{"formula": "(1 0 0) CaNiSb₂ surface", "sg": "P4/nmm", "case": "10.8 Å film", "xc": "HSE06", "calculated band gap [eV]": 0.00}
{"formula": "Sn2OFBr", "sg": "Cmme", "case": "(110) surface, 7.7 Å film", "xc": "HSE06", "ionization energy [eV]": 5.60}
{"formula": "Rb₄BeP₂", "case": "(112̄0) slab, about 9 Å thick (on the ordered crystal's own axes), with Cd for the outermost Be", "xc": "PBEsol", "electron affinity [eV]": 2.37}
{"formula": "(112̄0) BaMnPtO₆ surface", "sg": "P312", "case": "7.7 Å film", "xc": "r²SCAN", "surface energy [J/m2]": 0.98}
{"formula": "KBaVF₆", "sg": "P3m1", "case": "neutral point defect v_F (site 2 of 2), 27-atom cell", "xc": "PBEsol", "net spin moment of the cell [μB]": 7, "largest spin moment on one atom [μB]": 1.853}
{"formula": "(0 0 1) Ni₃Si₄ surface", "sg": "C2/m", "case": "9.0 Å film", "xc": "PBEsol", "surface energy [J/m2]": 1.77}
{"formula": "In₅GaTeSe₅", "sg": "Cm", "case": "ultrathin sheet, 2 layers", "xc": "HISS", "remark": "doubtful", "ionization energy [eV]": 6.21}
{"formula": "Ca6AgGa5", "sg": "Cmmm", "xc": "LDA", "density of states within about 0.4 eV of the Fermi level [states/eV per atom]": 0.507}
{"formula": "MgAg₂Sn", "sg": "P4/mmm", "case": "neutral point defect Sn_Ag, 32-atom cell", "xc": "r2SCAN+SOC", "density of states within about 0.4 eV of the Fermi level [states/eV per atom]": 0.305}
{"formula": "(101̄1) Ti₇Cr₆ surface", "sg": "R3̄m", "case": "12.3 Å film", "xc": "HSE06", "work function [eV]": 3.70}
{"formula": "Bi4Ge3O12", "sg": "I-43d", "case": "Ti substituting for Bi, 1 in 8", "xc": "MACE-MPA-0 (machine-learned potential)", "substitution energy [eV]": -3.28}
{"formula": "Mg₃RhCu₂", "case": "(110) slab, about 9 Å thick, with Ag for the outermost Mg", "xc": "HSEsol", "remark": "doubtful", "density of states within about 0.2 eV of the Fermi level [states/eV per atom]": 0.277}